Q: What does r2SCAN on r2SCAN+rVV10 geometries give for an O atom (bonded to C, and to W of the surface) of intact adsorbed CO on adsorbate-free W(110) (0.88 nm⁻² coverage)?
A: The O Bader charge (ground state) is -1.17 e, the Bader charge on core-ionised O, counting the hole's positive charge is -0.77 e and the number of electrons gained by the adsorbate on core-hole formation from Bader analysis, which overestimates the charge transfer is 0.86.

Q: What does r2SCAN on r2SCAN+rVV10 geometries give for a surface O atom (bonded to Hf, and to Hf of the adsorbate; accepting an H bond from O; level with the adsorbate-free surface's top heavy atom) beside the adsorbed product of the step O-Hf(NEtMe)3* + H2O → O-Hf(NEtMe)2(OH)* + HNEtMe (earlier: Hf(NEtMe)4 binds at O-H and loses NEtMe as HNEtMe) on monoclinic HfO2(-111) hydroxylated to 2.3 bridged and 2.3 terminal OH groups/nm² (0.76 nm⁻² coverage) (remark: the product may have lower forms)?
A: The O Bader charge (ground state) is -1.24 e and the Bader charge on core-ionised O, counting the hole's positive charge is -0.74 e.

Q: What does r²SCAN give for Ni at the Al position in α-Al2O3 (in the q = +1 charge state)?
A: The average partial charge from Bader analysis of 6 oxygen atoms 1.9 Å away from the defect center is -1.39 e, the Bader atomic charge at a single Al site (distance to defect centre: 2.6 Å) is 2.52 e, the average partial charge from Bader analysis of 3 aluminum atoms 2.8 Å away from the defect center is 2.52 e, the average partial charge from Bader analysis of 3 oxygen atoms 3.2 Å away from the defect center is -1.68 e, the average partial charge from Bader analysis of 2 aluminum atoms 3.3 Å away from the defect center is 2.52 e and the Bader atomic charge at a single Al site (distance to defect centre: 3.5 Å) is 2.52 e.

Task: estimate the r2SCAN on r2SCAN+rVV10 geometries result for a surface O atom (bonded to Si, and to Al of the adsorbate; 0.6 Å below the adsorbate-free surface's top heavy atom; one of 2 alike) beside the adsorbed product of the step O-H* + O-AlMeCl* → (O)2AlCl* + CH4 (earlier: AlMe2Cl monomer binds at O-H and loses Me as CH4) on amorphous SiO2 surface with OH at an areal density of 4.1 nm⁻² (0.69 nm⁻² coverage) (remark: one small patch, and a learned potential made the glass; the surface is metastable, as it has a lower form; the product may have lower forms).
Answer: O Bader charge (ground state) -1.61 e, Bader charge on core-ionised O, counting the hole's positive charge -0.88 e and difference between the highest and lowest initial-state O 1s shifts of like atoms 0.18 eV